Calculated properties

Sn on Si's site near the interface of Si4O5N2 on Si(001) (1.2 Å into the amorphous Si4O5N2 from interface 2, at a site bonded to 1 N + 3 O) was studied in HSE06 (remark: one site in one model; one charge is only metastable; includes a wider rearrangement of the stack; this method missed its lab check), where its thermodynamic transition level ε(0/-1) relative to the Si valence band maximum equals 3.06 eV, its trap depth below the Si conduction band, 0/-1 transition equals -1.93 eV, its thermodynamic transition level ε(0/-1) relative to the valence band maximum of amorphous Si4O5N2 equals 5.31 eV, its separation between the amorphous Si4O5N2 conduction-band edge and the 0/-1 trap level, EC − Et equals 0.69 eV, its thermodynamic transition level ε(0/-2) relative to the Si valence band maximum equals 1.88 eV and its trap depth below the Si conduction band, 0/-2 transition equals -0.76 eV. YMg2Cu9 (space group P6_3/mmc) (relaxed using the r2SCAN functional) was studied in PBEsol, where its average Fermi velocity equals 5.39 ×10⁵ m/s. Re migration by the vacancy mechanism in Mo2C (space group Pbcn) (on Mo's site, paired with a vacancy of Mo, axes a < c < b) was studied in RPBE on r2SCAN geometries (remark: not checked against measurements; activation energies built on it missed their lab check), where its migration barrier within the (010) plane equals 2.72 eV, its upper limit on the migration energy for diffusion in all three dimensions equals 3.15 eV and its E_saddle,max (solute hops) − E_min (solute–vacancy pair) equals 2.72 eV. Within r²SCAN, a Ga atom (neighbours O at 1.84, 1.84, 1.85 and 1.86 Å; nearest metal Zn at 3.02 Å; 2.39 Å from the defect) at interstitial H (charge +1; as a hydroxyl; nearest metals Ga at 2.4 Å, Zn at 2.5 Å, Ga at 3.1 Å, Ga at 3.2 Å and Ga at 3.3 Å) in amorphous In-Ga-Zn oxide (In:Ga:Zn = 1:4:1) (remark: not checked against measurements; a learned potential made the glass; includes a lasting rearrangement of the glass; without the cell's charged background, about 0.2 eV higher per unit of positive charge; with the core hole its sign may differ) is found to have a Ga 1s XPS binding energy shift (initial-state approximation) referenced to the mean of all Ga sites in the defect-free film of 0.41 eV and a defect-induced initial-state shift in the Ga 1s binding energy of the same atom of 0.46 eV. ZrCl4 adsorbed on the clean α-Al2O3(1-102) surface (molecular adsorbate, areal density 0.82 nm⁻²) was studied in RPBE-D3//r2SCAN+rVV10 (remark: not checked against measurements), where its E_ads (negative for stable adsorption) equals -3.05 eV. Within RPBE//r2SCAN+rVV10, the reaction 1/2 Br2(g) → Br(surface) on initially unpassivated iridium (100) surface with bromine adsorbed to an areal density of 0.9 atoms/nm² (A = 1.18 nm² per surface cell) (remark: r2SCAN+rVV10 missed its lab check) is found to have an average ΔE of reaction over the coverage range from zero to the present coverage of -1.47 eV. Within B2GP-PLYP-D3(BJ)//ωB97X-D3(BJ), the gas-phase dissociative ionization e⁻ + CoFCl(tmeda) → CoF(tmeda)⁺ + Cl + 2 e⁻ (tmeda: tetramethylethylenediamine) (remark: not checked against measurements) is found to have a thermochemical threshold at 0 K of 9.73 eV. Within r²SCAN, an O atom (bonded to 2 In and 2 Zn; 2.65 Å from the defect) at interstitial H (charge -1; as H on metal; nearest metals In at 2.0 Å, In at 2.0 Å, Zn at 2.6 Å, Zn at 3.0 Å and Ga at 3.2 Å) in a-In–Ga–Zn–O with cation ratio In:Ga:Zn = 5:1:3 (remark: not checked against measurements; a learned potential made the glass; usually not the lowest form at this charge; without the cell's charged background, about 0.2 eV higher per unit of positive charge; with the core hole its sign may differ) is found to have an O 1s XPS binding energy shift (initial-state approximation) referenced to the mean of all O sites in the defect-free film of 0.44 eV and a defect-induced initial-state shift in the O 1s binding energy of the same atom of -0.18 eV.